According to r2SCAN+U, with Nd³⁺ and U = 5 eV, RaNdFe2O5 (space group #123) (U: 5, valence: 3) has a top of the occupied 4f states (r2SCAN+U) of -4.5 eV and an energy position of the first unoccupied 4f state from r²SCAN+U of 2.5 eV.